Ga3AlP2As2 [R3m] / RS-DDH / computed minimum direct band gap 1.865 eV
RbScS2 [P63/mmc] / HSE06 / computed minimum direct band gap 3.747 eV
As3 B1 Ga2 [I-4m2, tetragonal], +3% biaxial strain parallel to (001) / PBEsol+D3(BJ) / computed minimum direct band gap 0.452 eV
Hg3 Se4 Zn1 [I-42m, tetragonal] / HSE06 / computed minimum direct band gap 0.360 eV / directionally averaged hole effective mass (harmonic mean) 0.085 m_e
Ag1 Cu1 In2 Te4 [I-42m, tetragonal], (001) plane strained biaxially by +2%, remaining dimensions unchanged / B3LYP / computed minimum direct band gap 0.799 eV
Mg2SiO4 (dimagnesium silicate) [Fd-3m, cubic] / M06-SX / computed minimum direct band gap 7.719 eV [experiment: Mg2SiO4 (forsterite, Pnma): band gap = 7.8 eV]
Cd1 Cl2 O2 Pb1 Sr1 [Cm, monoclinic] / SCAN+rVV10 / computed minimum direct band gap 3.149 eV
Hg1 Se2 Te3 Zn4 [R3m, rhombohedral] / GW (G0W0@r²SCAN) / computed minimum direct band gap 0.666 eV